Task: estimate the r2SCAN result for Pt5SnP (P4/mmm).
Answer: ΔH$_f$ -0.4 eV/atom

Q: What does PBEsol give for MgB$_2$S$_4$ (I4/m, no. 87)?
A: The ΔH$_f$ is -0.7 eV/atom.